First-principles data

r2SCAN predicts that an additional atom of magnesium in HfB2 (space group P6/mmm) (occupying a B site after displacing its B atom) has a local magnetic moment on Mg of 0 μB, a relaxation volume of 26.1 Å³, a d_min(Mg-B) of 2.05 angstrom and a d_min(Mg-Hf) of 2.60 angstrom.